- clean GaAs(001) with the c(4×4)β reconstruction, neutral O atom on As's site, 1.28 nm² slab cell: r²SCAN+rVV10 (remark: includes a rearrangement of the surface) mean O-host bond length, fourth atomic layer 2.10 Å